Crystal	Symmetry	Functional	Real part of the dielectric constant at a wavelength of 633 nm	Im(ε) at 633 nm
NiMnSe2	P4/mmm	r2SCAN+rVV10	11	16